r2SCAN+rVV10 run on trigonal NbSn2SSe5 in P3m1, 6 GPa finished: DOS near E_F (about ±0.2 eV) = 0.237 states/eV per atom
DFT-r2SCAN run on C40 TiSi2 in P6222, -2% biaxial strain in the (10-10) plane finished: DOS near E_F (about ±0.2 eV) = 0.363 states/eV per atom, strain energy E_s = 14.90 meV per atom, mean biaxial stress (tension positive) = -8.899 GPa
DFT-PBEsol run on NbCo4Ti5 in P4/mmm finished: DOS near E_F (about ±0.2 eV) = 1.042 states/eV per atom, spin polarization ratio near the Fermi energy = 4.85 %, highest spin magnetic moment among all atomic sites = 0.754 μB
DFT (LDA) run on TaSnS4 in P-6m2 finished: DOS near E_F (about ±0.2 eV) = 0.523 states/eV per atom
BEEF-vdW run on orthorhombic Ti3Nb3Ge4 in Amm2, ε_biax = -2% in the (001) plane finished: DOS near E_F (about ±0.2 eV) = 0.412 states/eV per atom, strain energy E_s = 12.52 meV per atom, mean biaxial stress (tension positive) = -6.152 GPa
r2SCAN+rVV10 run on CdHg2Te3 in P-3m1 (remark: doubtful) finished: DOS near E_F (about ±0.2 eV) = 0.486 states/eV per atom
BEEF-vdW run on tetragonal Ir4AuSn5 in P4/mmm (remark: doubtful) finished: DOS near E_F (about ±0.2 eV) = 0.606 states/eV per atom
DFT-r2SCAN run on tetragonal FeCo2Sn in P4/mmm finished: DOS near E_F (about ±0.2 eV) = 0.240 states/eV per atom, average electron speed at the Fermi level = 6.628 10⁵ m/s, spin polarization ratio near the Fermi energy = 20.32 %, highest spin magnetic moment among all atomic sites = 3.161 μB
DFT-HSE06 run on tetragonal Co2PtPdSi2 in P-4m2 finished: DOS near E_F (about ±0.2 eV) = 0.281 states/eV per atom
DFT-PBEsol run on Pd2CuIn2 in C2/m, on the lattice of Au2CuIn2 (remark: doubtful) finished: DOS near E_F (about ±0.2 eV) = 0.441 states/eV per atom
MS0 run on orthorhombic Sr2IrRhZn4 in Amm2, applied [001]–[100] shear of +2.25% finished: DOS near E_F (about ±0.2 eV) = 0.495 states/eV per atom
r2SCAN+rVV10 run on orthorhombic W2Co3PtNi2 in Pmm2, same cell size and shape as Fe2Co3PtNi2 finished: DOS near E_F (about ±0.2 eV) = 0.733 states/eV per atom
vdW-DF-cx run on tetragonal LaCuAuGe2 in I-4m2 finished: DOS near E_F (about ±0.2 eV) = 0.265 states/eV per atom
DFT (LDA) run on BaSrAgCuO4 in Pmmm finished: DOS near E_F (about ±0.2 eV) = 0.214 states/eV per atom
DFT-r2SCAN run on orthorhombic La2Fe2CoPtB4 in C222, uniaxial strain ε = -0.75% along [001] finished: DOS near E_F (about ±0.2 eV) = 0.465 states/eV per atom, strain energy E_s = 0.763 meV per atom, tension-positive uniaxial stress = -2.255 GPa
DFT-r2SCAN run on rhombohedral MoInO2 in R-3m finished: DOS near E_F (about ±0.2 eV) = 0.440 states/eV per atom, average electron speed at the Fermi level = 5.882 10⁵ m/s